First-principles data

crystal	method	lattice relaxation energy for the first electron [eV]	vertical trap depth of the first electron [eV]	effective correlation energy U_eff [eV]
N at a three-coordinated site next to Si in the polar phase of HfO2 (Δμ(O) = −1.8 eV)	VASP (HSE06 single points, Freysoldt)	1.53	2.31	0.424
fourfold-coordinated O adjacent to Nb and Ga in Y2O3 at Δμ(O) = −3 eV	VASP (PBEsol, Makov-Payne)	0.918	1.92	0.480